First-principles data

Within PBE, the (10-10) ordered Sn0.25Si0.75 surface in P-3m1, No. 164 (14.0 Å film, hydrogen-capped) is found to have a film thickness t between the outermost non-hydrogen atom centers of 12.02 Å and a minimum pair distance r_min (H atoms omitted) of 2.371 Å. The (110) surface of 3C-SiC in F-43m (4.6 Å film, hydrogen-capped) was studied in r2SCAN, where its film thickness t between the outermost non-hydrogen atom centers equals 3.047 Å and its minimum pair distance r_min (H atoms omitted) equals 1.864 Å. the (001) ordered Sn0.25Si0.25Ge0.5 surface in C2/m, No. 12 (14.2 Å film, hydrogen-capped) was studied in PBE, where its film thickness t between the outermost non-hydrogen atom centers equals 13.71 Å and its minimum pair distance r_min (H atoms omitted) equals 2.417 Å. The (010) surface of SnGe4Si in Imm2 (4.1 Å film, hydrogen-capped) was studied in PBEsol, where its film thickness t between the outermost non-hydrogen atom centers equals 2.102 Å and its minimum pair distance r_min (H atoms omitted) equals 2.423 Å. Within r2SCAN, the (11-20) GeSi2 surface in P3m1, No. 156 (5.8 Å film, hydrogen-capped) is found to have a film thickness t between the outermost non-hydrogen atom centers of 3.881 Å and a minimum pair distance r_min (H atoms omitted) of 2.341 Å. the (311) diamond cubic silicon surface in Fd-3m, No. 227 (9.8 Å film, hydrogen-capped) was studied in PBEsol, where its film thickness t between the outermost non-hydrogen atom centers equals 8.546 Å and its minimum pair distance r_min (H atoms omitted) equals 2.342 Å. the (0001) hexagonal diamond tin surface (3.9 Å film, hydrogen-capped) was studied in PBE, where its film thickness t between the outermost non-hydrogen atom centers equals 0.834 Å and its minimum pair distance r_min (H atoms omitted) equals 2.832 Å. Within PBEsol, the (001) diamond-cubic germanium surface (8.5 Å film, hydrogen-capped) is found to have a film thickness t between the outermost non-hydrogen atom centers of 7.009 Å and a minimum pair distance r_min (H atoms omitted) of 2.442 Å. Within PBEsol, the (11-20) Ge2Si surface in P3m1, No. 156 (7.9 Å film, hydrogen-capped) is found to have a film thickness t between the outermost non-hydrogen atom centers of 5.968 Å and a minimum pair distance r_min (H atoms omitted) of 2.390 Å. Within PBEsol, the (100) ordered Si0.5Sn0.5 surface in Ama2, No. 40 (4.2 Å film, hydrogen-capped) is found to have a film thickness t between the outermost non-hydrogen atom centers of 2.321 Å and a minimum pair distance r_min (H atoms omitted) of 2.351 Å. Within PBE, the (010) Si3GeSn2 surface in Cm, No. 8 (4.1 Å film, hydrogen-capped) is found to have a film thickness t between the outermost non-hydrogen atom centers of 2.161 Å and a minimum pair distance r_min (H atoms omitted) of 2.354 Å. Within PBEsol, the (110) zinc-blende Si0.5Ge0.5 surface (7.9 Å film, hydrogen-capped) is found to have a film thickness t between the outermost non-hydrogen atom centers of 5.818 Å and a minimum pair distance r_min (H atoms omitted) of 2.382 Å. the (100) SnSi2Ge3 surface in Pmn21, No. 31 (8.2 Å film, hydrogen-capped) was studied in PBE, where its film thickness t between the outermost non-hydrogen atom centers equals 6.298 Å and its minimum pair distance r_min (H atoms omitted) equals 2.353 Å. the (110) zinc-blende tin carbide surface in F-43m, No. 216 (3.6 Å film, hydrogen-capped) was studied in r2SCAN, where its film thickness t between the outermost non-hydrogen atom centers equals 1.802 Å and its minimum pair distance r_min (H atoms omitted) equals 2.161 Å. Within PBE, the (11-20) ordered Sn0.5Ge0.25Si0.25 surface in R3m, No. 160 (4.3 Å film, hydrogen-capped) is found to have a film thickness t between the outermost non-hydrogen atom centers of 2.124 Å and a minimum pair distance r_min (H atoms omitted) of 2.405 Å. the (11-20) ordered Sn0.25Ge0.75 surface in P3m1, No. 156 (6.2 Å film, hydrogen-capped) was studied in PBEsol, where its film thickness t between the outermost non-hydrogen atom centers equals 4.265 Å and its minimum pair distance r_min (H atoms omitted) equals 2.445 Å.